Crystal	System	Theory	Remark	Initial-state contribution to the O 1s binding energy shift from the average over O atoms in the defect-free film [eV]	O 1s binding energy shift without final-state effects, relative to the same atom in the absence of the defect [eV]
indium gallium oxide (amorphous, 1 In per 1 Ga)	O atom (bonded to 3 In and 1 Ga; 2.67 Å from the defect) at an O vacancy (charge 0; the missing O was bonded to 1 In and 3 Ga; nearest metals In at 1.5 Å, Ga at 1.6 Å, Ga at 2.7 Å, Ga at 2.7 Å and Ga at 3.1 Å)	DFT (r2SCAN)	not checked against measurements; a learned potential made the glass; includes a lasting rearrangement of the glass; with the core hole its sign may differ	0.45	0.22
amorphous In-Ga-Zn-O (In:Ga:Zn = 2:1:1)	O atom (bonded to 2 In, 1 Ga and 1 Zn; to 2 In and 1 Ga without the defect; 3.19 Å from the defect) at interstitial H (charge -1; as a hydroxyl; nearest metals In at 2.4 Å, In at 2.6 Å, Zn at 2.6 Å, In at 2.6 Å and In at 3.3 Å)	DFT (r2SCAN)	not checked against measurements; a learned potential made the glass; it may ionize in a larger cell; metals trap two of the electrons, and in HSE06 such forms are almost never as stable as charge +1; without the cell's charged background, about 0.2 eV higher per unit of positive charge; with the core hole its sign may differ	-0.05	-0.06
low-density non-crystalline InGaZnO4 (mass density 5.53 g/cm³)	O atom (bonded to 1 In and 2 Ga; 2.53 Å from the defect) at interstitial H (charge +1; as a hydroxyl; nearest metals Zn at 2.3 Å, Zn at 2.4 Å, In at 2.5 Å, Ga at 2.7 Å and Ga at 3.4 Å)	DFT (r2SCAN)	not checked against measurements; a learned potential made the glass; without the cell's charged background, about 0.2 eV higher per unit of positive charge; with the core hole its sign may differ	0.01	0.14
amorphous In-Ga-Zn oxide (In:Ga:Zn = 2:3:1)	O atom (bonded to 1 In and 2 Ga; 2.77 Å from the defect) at interstitial H (charge -1; as H on metal; nearest metals Ga at 1.6 Å, In at 2.2 Å, Ga at 3.0 Å, Zn at 3.0 Å and Ga at 3.3 Å)	DFT (r2SCAN)	not checked against measurements; a learned potential made the glass; usually not the lowest form at this charge; includes a lasting rearrangement of the glass; without the cell's charged background, about 0.2 eV higher per unit of positive charge; with the core hole its sign may differ	0.53	-0.01